{"formula": "Zr2Si0.75Rh0.25", "sg": "I4/mcm", "case": "configurationally random alloy", "xc": "r2SCAN", "ΔE_mix [meV per atom]": 28.6, "symmetric Margules parameter W [eV per shared site]": 0.457, "net magnetic spin moment μ_spin [μB/atom]": 0.00, "mass density [g cm⁻³]": 6.51, "relative volume deviation from Vegard's law [%]": -0.2}